{"formula": "kesterite Cu2ZnSnSe4", "sg": "I-4", "case": "Ca-on-Cu substitution (site 1 of 2), substitution level 1/10", "xc": "HSE06", "computed widest gap near the Fermi level [eV]": 0.616, "computed gap between filled and empty levels [eV]": 0.000, "experimental value": "undoped Cu2ZnSnSe4 (tetragonal, I-4): band gap = 1.0 eV"}
{"formula": "β-Al2TiO5", "sg": "Cmcm", "case": "B substituting for Al, 1 in 12", "xc": "HSE06", "remark": "doubtful: the result may have an error that comes from the set-up or the analysis", "mean distance from the doped site to its 6 nearest neighbours [Å]": 1.875}